First-principles data

When Cr<sub>5</sub>Ta<sub>4</sub>Ti (P4/mmm, #123) is calculated with PET-OMat-S (machine-learned potential), the Voigt–Reuss–Hill shear modulus is 55.16 GPa, the VRH Young's modulus is 150.5 GPa, the elastic stiffness constant C<sub>11</sub> is 290.6 GPa, the elastic stiffness constant C<sub>12</sub> is 135.5 GPa, the elastic stiffness constant C<sub>13</sub> is 133.5 GPa and the elastic stiffness constant C<sub>33</sub> is 278.0 GPa. We ran PET-OMat-S (machine-learned potential) on Zr5Ru4In (P4/mmm) and found that its Voigt–Reuss–Hill shear modulus is 49.23 GPa, its VRH Young's modulus is 131.0 GPa, its elastic stiffness constant C<sub>11</sub> is 269.7 GPa, its elastic stiffness constant C<sub>12</sub> is 71.17 GPa, its elastic stiffness constant C<sub>13</sub> is 109.8 GPa and its elastic stiffness constant C<sub>33</sub> is 122.0 GPa.